Computed values

Calculations on cubic BaSnO3 (space group Pm-3m) with PBE yield a theoretical density of 6.882 g/cm^3, an average nearest-neighbor distance of 2.266 Å, a lattice parameter a of 4.186 Å and an average of the 12 shortest interatomic distances from the Ba site of 2.960 Å. As measured, BaSnO3 (Pm-3m) has a density of 7.24 g/cm³ (cubic, 298 K) and a = 4.108 Å (cubic perovskite). With PBE, we obtain for ordered Mg0.5Zn0.5Se (space group P3m1) a theoretical density of 4.064 g/cm^3, an average nearest-neighbor distance of 2.514 Å, a lattice parameter a of 4.148 Å, a length of lattice vector c of 6.790 Å and an average of the 4 shortest interatomic distances from the Se site of 2.542 Å. With r2SCAN, we obtain for KGeI3 (space group Pm-3m) a theoretical density of 3.961 g/cm^3, an average nearest-neighbor distance of 3.200 Å, a lattice parameter a of 5.910 Å and an average of the 12 shortest interatomic distances from the K site of 4.179 Å. Calculations on Si4GeC3 (space group P-43m) (+3% biaxial strain in the (001) plane) with PBEsol yield a theoretical density of 3.493 g/cm^3, an average nearest-neighbor distance of 2.015 Å, a minimum first-shell distance around Si of 1.980 Å, a maximum first-shell Si–neighbour separation r_max of 2.234 Å and an out-of-plane strain ε⊥ for the (001) orientation of -2.398 %. With rev-vdW-DF2, we obtain for ordered PbS0.25Se0.75 (space group Pmm2) a theoretical density of 7.952 g/cm^3, an average nearest-neighbor distance of 3.029 Å, a lattice parameter a of 4.320 Å, a b-axis lattice constant of 12.27 Å, a length of lattice vector c of 4.325 Å and an average of the 3 shortest interatomic distances from the Pb site of 3.038 Å. Calculations on Nb3Sb (space group Pm-3n) (+1.6% strain applied along the [001] axis) with PBE yield a theoretical density of 8.936 g/cm^3, an average nearest-neighbor distance of 2.719 Å, a minimum first-shell distance around Nb of 2.623 Å, a maximum first-shell Nb–neighbour separation r_max of 3.271 Å and an average transverse strain of -0.375 %. When unstrained Nb3Sb (β-W, Pm-3n) is measured, the density is 9.126 g/cm³. Calculations on B2 AgCl with PBEsol yield a theoretical density of 6.449 g/cm^3, an average nearest-neighbor distance of 2.883 Å, a lattice parameter a of 3.329 Å and a minimum nearest-neighbour distance for Ag of 2.883 Å. In the lab, AgCl (cerargyrite, Fm-3m) shows a density of 5.55 g/cm³ (298 K). With PBEsol, we obtain for Cd3Hg3SeTe5 (space group Cm) a theoretical density of 6.850 g/cm^3, an average nearest-neighbor distance of 2.760 Å, a lattice parameter a of 23.64 Å, a b-axis lattice constant of 4.565 Å, a length of lattice vector c of 7.888 Å and a lattice angle β of the conventional cell of 109.4 °. Calculations on Na2Ta2P3Cl3 (space group Amm2) with PBE yield a theoretical density of 4.841 g/cm^3, an average nearest-neighbor distance of 2.601 Å, a lattice parameter a of 8.546 Å, a b-axis lattice constant of 3.280 Å, a length of lattice vector c of 14.86 Å and an average of the 4 shortest interatomic distances from the Na site of 2.849 Å. Calculations on KZn4AsO3 (space group P-6m2) with PBE yield a theoretical density of 4.570 g/cm^3, an average nearest-neighbor distance of 2.122 Å, a lattice parameter a of 6.492 Å, a length of lattice vector c of 4.217 Å and an average of the 6 shortest interatomic distances from the As site of 2.668 Å. With PBE, we obtain for GaTaCGe (space group R3m) a theoretical density of 8.026 g/cm^3, an average nearest-neighbor distance of 2.162 Å, a lattice parameter a of 3.363 Å, a length of lattice vector c of 21.25 Å and an average of the 3 shortest interatomic distances from the Ta site of 2.091 Å. With PBE, we obtain for CoAl (space group R-3m) (antiferromagnetic order between adjacent (10-11) planes) a theoretical density of 5.833 g/cm^3 and an average nearest-neighbor distance of 2.487 Å. In experiments on CoAl (Pm-3m), the density is 6.1 g/cm³.